We ran HSE06+BSE on B2CdF2O3 (space group P31m) and found that its n_BSE(589 nm) is 1.814.